Computed values

According to r2SCAN+rVV10, SiH4 adsorbed on bare C54-TiSi2(001) (coverage 0.64 per nm², intact) (remark: the thin slab distorts; the surface is metastable, as it has a lower form) has a shortest bond from adsorbate Si to surface Ti of 2.65 Å, a shortest bond from adsorbate H to surface Ti of 1.85 Å and a largest change in Si-H bond length on adsorption of 0.250 Å.